{"compound": "product complex of the gas-phase reaction CH3CH2OH + Si(OH)3(Si(OH)3) → SiH(OH)3 + Si(OH)3(OCH2CH3)", "system": "singlet; second reactant: a molecular model of an oxygen vacancy, which is an Si-Si bond; surface modeled: silica", "method": "ωB97X-D3(BJ)", "Si–O separation for the bond created by the reaction [Å]": 1.64, "Mayer bond order of the Si–O bond formed in the reaction": 1.13}